Calculated properties

* Cs2AgNpI6 (P-3m1, #164): r²SCAN+U average partial charge on cesium by Bader partitioning 0.87 e, average partial charge on silver by Bader partitioning 0.37 e, average partial charge on neptunium by Bader partitioning 1.81 e, average partial charge on iodine by Bader partitioning -0.65 e